First-principles data

- SrTi2ZrO6 (#123): r²SCAN DOS near EF (about ±0.2 eV) 0.491 states/eV per atom
- Au2In (P63/mmc), on the lattice of Cu2In: GGA-PBE DOS near EF (about ±0.2 eV) 0.147 states/eV per atom
- LiTiO2 (#166): GGA-PBEsol DOS near EF (about ±0.2 eV) 0.517 states/eV per atom, mean Fermi speed 2.966 10⁵ m/s
- B2 AuCd: GGA-PBE DOS near EF (about ±0.2 eV) 0.257 states/eV per atom, mean Fermi speed 14.73 10⁵ m/s
- MoP (I41md): GGA-PBE DOS near EF (about ±0.2 eV) 0.626 states/eV per atom, mean Fermi speed 3.856 10⁵ m/s
- Ir: r²SCAN DOS near EF (about ±0.2 eV) 0.896 states/eV per atom, mean Fermi speed 8.058 10⁵ m/s
- ZrW2TiSi4 (Pm), -0.75% biaxial strain in the (001) plane: WC DOS near EF (about ±0.2 eV) 0.675 states/eV per atom
- Ti3VSi3Ge (Pm): GGA-PBE DOS near EF (about ±0.2 eV) 0.627 states/eV per atom